{"compound": "ordered MgPd2Ge0.5Si0.5", "space_group": "P4/mmm, no. 123", "method": "r2SCAN", "total solar absorptance of a smooth, flat surface [%]": 32, "plasmonic FOM (−Re ε/Im ε) at 800 nm": 4.37, "reflectance at 800 nm [%]": 90, "visible light transmittance of a film 10 nm thick [%]": 69, "difference in %R between polarizations (λ = 800 nm) [points]": 2}
{"compound": "SrMgHg2", "space_group": "P4/mmm", "method": "r2SCAN", "total solar absorptance of a smooth, flat surface [%]": 24, "plasmonic FOM (−Re ε/Im ε) at 633 nm": 1.81, "reflectance at 633 nm [%]": 80, "visible light transmittance of a film 10 nm thick [%]": 43, "difference in %R between polarizations (λ = 633 nm) [points]": 6}